First-principles data

Compound; Symmetry; Functional; Interband imaginary permittivity ε″ at 0.5 eV; Interband imaginary permittivity ε″ at 0.75 eV; Interband imaginary permittivity ε″ at 1 eV; Interband imaginary permittivity ε″ at 1.25 eV; Interband imaginary permittivity ε″ at 1.5 eV; Interband imaginary permittivity ε″ at 2 eV
BaMgIn11; C2/m; r2SCAN; 151; 114; 91; 59; 41; 23
Ti₄NiZn; P4/mmm; r2SCAN; 53; 42; 39; 37; 31; 27
AgAu5Si; P4/mmm; r2SCAN; 79; 42; 23; 20; 17; 10
Sr₂AgZn₃Si₄; P4̄m2; r2SCAN; 48; 30; 20; 13; 13; 15